Calculated properties

compound; symmetry; case; method; remark; relaxation volume (charge +1, Fermi level at the valence band top) [Å³]; relaxation volume (charge +1, Fermi level at the conduction band bottom) [Å³]
orthorhombic Si2N2O; Cmc21; P–F complex (P_Si–F_O), in its lowest form at each charge; HSE06 hybrid DFT; not checked against measurements; 3.1; 12.4